compound; space group; functional; RPA underestimate of E_coh [eV per atom]
Sr3P6O6N8; P-3; derived from diffusion Monte Carlo on cohesion (with LDA's fixed nodes) and from the RPA on formation and cohesion (on r2SCAN's orbitals); 0.22